When Y2CoAgO6 in R-3, no. 148 is calculated with GW (G0W0@r2SCAN) (remark: doubtful), the calculated band gap Eg is 0.20 eV.